formula, space group, method, mean Bader basin volume (C) [Å³], mean Bader basin volume (H) [Å³], mean Bader basin volume (O) [Å³], mean Bader basin volume (N) [Å³], mean Bader basin volume (S) [Å³], mean Bader basin volume (I) [Å³]
C12H16INO2S, P21, r²SCAN+rVV10, 9.8, 6.6, 17.5, 11.7, 5.6, 47.4